First-principles data

compound	symmetry	case	functional	remark	result
MoSeTe3W	Pm, no. 6	-1% biaxial strain parallel to (001)	PBE+D3(BJ)	-	DOS within ~0.4 eV of EF 0.316 states/eV per atom; energy difference ΔE with respect to the unstrained lattice 1.940 meV per atom; average in-plane stress (tensile positive) -1.383 GPa
CrO9W2	Cmmm, no. 65	cell parameters taken from W2MoO9	vdW-DF2	-	DOS within ~0.4 eV of EF 0.271 states/eV per atom; spin polarization near the Fermi level -20.64 %; largest single-site spin moment (m_max) 0.177 Bohr magnetons
MoO5W	Fmm2, no. 42	-	PBE	-	DOS within ~0.4 eV of EF 0.397 states/eV per atom
Cd3MgO6Sn2	P4mm, no. 99	-	LDA+U	doubtful	DOS within ~0.4 eV of EF 0.062 states/eV per atom
O9ReW2	P-3m1, no. 164	-3% uniaxial deformation along [11-20]	LDA	-	DOS within ~0.4 eV of EF 0.136 states/eV per atom; energy difference ΔE with respect to the unstrained lattice 8.787 meV per atom; uniaxial tensile stress (negative in compression) -6.713 GPa
CuMg2	Fddd, no. 70	-1% uniaxial deformation along [010]	r2SCAN	-	DOS within ~0.4 eV of EF 0.305 states/eV per atom; energy difference ΔE with respect to the unstrained lattice 0.634 meV per atom; uniaxial tensile stress (negative in compression) -0.965 GPa
MoN3W2	R3, no. 146	-1.6% biaxial strain parallel to (0001)	PBE	-	DOS within ~0.4 eV of EF 0.639 states/eV per atom
CoAl (cobalt aluminide)	P-3m1, no. 164	-	PBEsol	-	DOS within ~0.4 eV of EF 0.812 states/eV per atom; largest single-site spin moment (m_max) 1.267 Bohr magnetons